First-principles data

Crystal & Space group & Case & Method & Remark & Result \\
\hline
Sc7AlN8 & R-3m & - & r2SCAN+D3(BJ) & - & static dielectric constant 42.1 \\
BaCN2 & R-3c & B substituting for C, 1 in 12 & GGA-PBEsol & - & substitution energy 1.14 eV \\
hilgardite-1A (Ca2H2B5O10Cl) & P1 & - & r²SCAN & - & lattice constant a 6.285 Å; lattice constant b 6.468 Å; lattice constant c 6.571 Å \\
PdCuZnAl & P4mm & neutral Al-on-Pd antisite, 32-atom cell, from the pure elements & vdW-DF-cx & doubtful: it includes the strain energy of another functional's geometry & formation energy 1.56 eV \\
Ti2Nb2MoNi & P4mm & - & GGA-PBEsol & - & bulk modulus 176 GPa \\
NbMoAs$_4$ & P2/m & - & r²SCAN & - & volume 17.6 Å³/atom \\
Sc$_6$As$_2$PSb$_3$ & C2/m & - & WC & - & density of states within about 0.4 eV of the Fermi level 0.238 states/eV per atom \\
InGa$_4$As$_2$Sb$_3$ & Cm & phosphorus replacing antimony (next to 4 Ga), 1 of 9 replaced & SOGGA & doubtful: it includes the strain energy of another functional's geometry & substitution energy -0.33 eV \\